Calculations on a Ga atom (neighbours O at 1.80, 1.85 and 1.87 Å; H at 1.61 Å; nearest metal In at 3.02 Å; 1.61 Å from the defect) at an O vacancy holding two H (charge 0; as two H on metals; the missing O was bonded to 1 In and 2 Ga; nearest metals Ga at 1.8 Å, In at 2.2 Å, Ga at 2.5 Å, Ga at 2.9 Å and Ga at 3.5 Å) in amorphous In-Ga oxide (In:Ga = 3:1) with r2SCAN ΔSCF (remark: not checked against measurements; a learned potential made the glass) yield a core-level Ga 2p binding-energy shift (relative to its element's mean in the defect-free film) of 0.03 eV.

With rev-vdW-DF2, we obtain for SiFI2/C54-TiSi2(111) (Si-terminated) a net Bader charge on the adsorbate of -0.46 e, a work function change on adsorption (one adsorbate per 1.36 nm²) of 0.45 eV and a highest harmonic wavenumber of the adsorbate of 772 cm-1.